Q: What does r²SCAN+rVV10 give for NaBiS2 (space group R-3m)?
A: The net magnetization is 0.00 μB/atom.

Q: What does r²SCAN give for Th3Mn (space group Cmcm)?
A: The net magnetization is 0.00 μB/atom.

Q: What does r²SCAN give for Li₂Ba₂In (space group P4/mbm) (remark: the magnetic order is undecided)?
A: The net magnetization is 0.07 μB/atom.

Q: What does r²SCAN give for Ni₁₃Zn₃ (space group Amm2)?
A: The net magnetization is 0.45 μB/atom.

Task: estimate the r²SCAN result for CaCuSb (space group P6₃/mmc).
Answer: net magnetization 0.00 μB/atom

Task: estimate the GGA-PBEsol result for Sr4As2O (space group I4/mmm).
Answer: net magnetization 0.00 μB/atom

Q: What does r²SCAN give for ZrSnO₃ (space group R3m)?
A: The net magnetization is 0.00 μB/atom.

Q: What does r²SCAN+rVV10 give for Tl2Cd5Se8 (space group I-4m2)?
A: The net magnetization is 0.00 μB/atom.